compound  system  method  remark  result
thermal atomic layer deposition of Al3Ti from sequential pulses of TiBr4 and AlH3(N(CH3)3) on the Al-terminated Al3Ti(110) surface  doses: 10 Pa for 2 s then 100 Pa for 10 s, with 5 s purges  a mean-field microkinetic model on r2SCAN+rVV10//rev-vdW-DF2 (worse than guessing on published processes)  this model missed its lab check; some by-products' volatility is assumed; saturation is unsure, as dense layers rebuild the surface; the cycles deposit an excess of the co-reactant's metal, off the film's composition, with solid TiN favoured; the amount may depend on the film's assumed reach; the co-reactant alone keeps depositing its own metal  net Al atom uptake per ALD cycle at 300 °C 1.2e+07 atoms/nm²; net Ti atom uptake per ALD cycle at 300 °C 0.50 atoms/nm²
thermal ALD of NiAl on Al/Ni-terminated NiAl(110) from Ni(EtCp)2, then Al(CH3CH(CH2)CH3)3  doses: 10 Pa for 2 s then 100 Pa for 10 s, with 5 s purges  a mean-field microkinetic model on rev-vdW-DF2 (worse than guessing on published processes)  this model missed its lab check; growth from the precursor alone may be false; the model has no sink for the precursor's carbon, so any that stays limits growth; no growth of NiAl, with solid C favoured; that may be false, as this functional puts deposition too far uphill; not yet steady  net Al atom uptake per ALD cycle at 200 °C 0.043 atoms/nm²; net Ni atom uptake per ALD cycle at 200 °C 0.11 atoms/nm²; net Al atom uptake per ALD cycle at 300 °C 0.022 atoms/nm²; net Ni atom uptake per ALD cycle at 300 °C 0.00 atoms/nm²
IrAl thermal ALD (Ir(acac)(CO)2 → AlCl3 → H2) on Al/Ir-terminated IrAl(110)  doses: 10 Pa for 2 s then 100 Pa for 10 s then 100 Pa for 10 s, with 5 s purges, acac: acetylacetonate  a mean-field microkinetic model on RPBE//rev-vdW-DF2 (worse than guessing on published processes)  this model missed its lab check; growth from the precursor alone may be false; the model has no sink for the precursor's carbon, so any that stays limits growth; self-limited growth, off the film's composition, with solid Al2O3 favoured; not yet steady  net Al atom uptake per ALD cycle at 200 °C -0.013 atoms/nm²; net Ir atom uptake per ALD cycle at 200 °C 0.16 atoms/nm²
thermal ALD of TiAl on Al-terminated γ-TiAl(110) from Ti(N(CH3)2)3Cp, then Al(CH3)2Cl, then H2  doses: 10 Pa for 2 s then 100 Pa for 10 s then 100 Pa for 10 s, with 5 s purges  a mean-field microkinetic model on RPBE//rev-vdW-DF2 (worse than guessing on published processes)  this model missed its lab check; the model has no sink for the precursor's carbon, so any that stays limits growth; no growth of TiAl, with solid TiC favoured; that may be false, as this functional puts deposition too far uphill  net Al atom uptake per ALD cycle at 100 °C 0.00 atoms/nm²; net Ti atom uptake per ALD cycle at 100 °C 0.00 atoms/nm²
Al3Ta thermal ALD (Ta((CH3)3CN)(N(CH3)2)3/purge/Al(C2H5)3/purge) on Al-terminated Al3Ta(110)  doses: 10 Pa for 2 s then 100 Pa for 10 s, with 5 s purges  a mean-field microkinetic model on optB88-vdW//rev-vdW-DF2 (worse than guessing on published processes)  this model missed its lab check; growth from the precursor alone may be false; the model has no sink for the precursor's carbon, so any that stays limits growth; no growth of Al3Ta, with solid TaC favoured; that may be false, as this functional puts deposition too far uphill  net Al atom uptake per ALD cycle at 100 °C 0.00 atoms/nm²; net Ta atom uptake per ALD cycle at 100 °C 0.00 atoms/nm²
CoAl film growth from [Co(acac)2]–Al(CH3)3–H2 thermal ALD cycles on CoAl(110) terminated by both aluminum and cobalt  doses: 10 Pa for 2 s then 100 Pa for 10 s then 100 Pa for 10 s, with 5 s purges, acac: acetylacetonate  a mean-field microkinetic model on rev-vdW-DF2 (worse than guessing on published processes)  this model missed its lab check; the model has no sink for the precursor's carbon, so any that stays limits growth; the cycles deposit an excess of the co-reactant's metal, with solid Al4C3 favoured; not yet steady  net Al atom uptake per ALD cycle at 300 °C 1.7 atoms/nm²; net Co atom uptake per ALD cycle at 300 °C 0.00 atoms/nm²
thermal ALD of RuAl on Al-terminated RuAl(100) from RuH2(PF3)4, then Al(CH3)3, then H2  doses: 10 Pa for 2 s then 100 Pa for 10 s then 100 Pa for 10 s, with 5 s purges  a mean-field microkinetic model on RPBE//rev-vdW-DF2 (worse than guessing on published processes)  this model missed its lab check; growth from the precursor alone may be false; no growth of RuAl; that may be false, as this functional puts deposition too far uphill; not yet steady  net Al atom uptake per ALD cycle at 300 °C 0.049 atoms/nm²; net Ru atom uptake per ALD cycle at 300 °C 0.00 atoms/nm²
thermal ALD of Al3Sc on Al/Sc-terminated Al3Sc(111) from ScCp3, then Al(CH3)2Cl, then H2  doses: 10 Pa for 2 s then 100 Pa for 10 s then 100 Pa for 10 s, with 5 s purges  a mean-field microkinetic model on rev-vdW-DF2 (worse than guessing on published processes)  this model missed its lab check; the precursor already loosens a ligand as it lands; the model has no sink for the precursor's carbon, so any that stays limits growth; saturation is unsure, as dense layers rebuild the surface; no growth of Al3Sc, with solid C favoured; that may be false, as this functional puts deposition too far uphill; not yet steady  net Al atom uptake per ALD cycle at 200 °C 0.052 atoms/nm²; net Sc atom uptake per ALD cycle at 200 °C 0.00 atoms/nm²
thermal ALD, film: RhAl, starting surface: RhAl(110), mixed Al/Rh termination, pulse sequence: Rh(CH2CHCH2)3, AlI3, H2  doses: 10 Pa for 2 s then 100 Pa for 10 s then 100 Pa for 10 s, with 5 s purges  a mean-field microkinetic model on optB88-vdW//rev-vdW-DF2 (worse than guessing on published processes)  this model missed its lab check; the model has no sink for the precursor's carbon, so any that stays limits growth; no growth of RhAl, with solid C favoured; that may be false, as this functional puts deposition too far uphill  net Al atom uptake per ALD cycle at 100 °C 0.030 atoms/nm²; net Rh atom uptake per ALD cycle at 100 °C 0.052 atoms/nm²
thermal ALD of CuAl2 on Al-terminated θ-CuAl2(001) from Cu(P(CH3)3)(acac), then Al(C2H5)3  doses: 10 Pa for 2 s then 100 Pa for 10 s, with 5 s purges, acac: acetylacetonate  a mean-field microkinetic model on rev-vdW-DF2 (worse than guessing on published processes)  this model missed its lab check; the precursor already loosens a ligand as it lands; the model has no sink for the precursor's carbon, so any that stays limits growth; saturation is unsure, as dense layers rebuild the surface; no growth of CuAl2, with solid Al2O3 favoured; that may be false, as this functional puts deposition too far uphill; the co-reactant alone keeps depositing its own metal  net Al atom uptake per ALD cycle at 300 °C 0.00 atoms/nm²; net Cu atom uptake per ALD cycle at 300 °C 0.00 atoms/nm²